How well do first-principles methods describe Li8ZrO6 (R-3)?

Formation energy. In the lab it is -3564.8 kJ/mol, or -2.4631 eV/atom (formation enthalpy, 298 K). Calculations give -2.28 eV/atom with GGA-PBEsol, -2.382 eV/atom with r2SCAN meta-GGA, -2.281 eV/atom with HSE06 hybrid DFT and -2.306 eV/atom with SevenNet-l3i5+D3(BJ) (machine-learned potential).

Density. In the lab it is 2.99 g/cm³. Calculations give 2.957 g/cm³ with GGA-PBE, 3.04 g/cm³ with GGA-PBEsol, 3.04 g/cm³ with r2SCAN meta-GGA and 3.05 g/cm³ with HSE06 hybrid DFT.